Calculations on hydrogen interstitial defect in amorphous In-Sn-Zn oxide of metal composition In:Sn:Zn = 3:1:2 (structure 2, 145 atoms per cell, E_F = E_C, μ = ½E(H2)) with HSE06 (relaxed in HSE06) (remark: a learned potential made the glass; not checked against measurements) yield a formation energy at the most stable site (charge +1) of -1.31 eV and a formation energy at the most stable site (charge -1, counting only the hydride at -1) of 0.93 eV.